First-principles data

Formula	Space group	System	Method	Remark	IP [eV]
InGaSSe	Pmn2<sub>1</sub>	(110) slab, 11.8 Å thick film	HSEsol	doubtful: the cells may differ in a second way, such as a distortion that only some of them made, so their differences needn't come from the stated change	5.89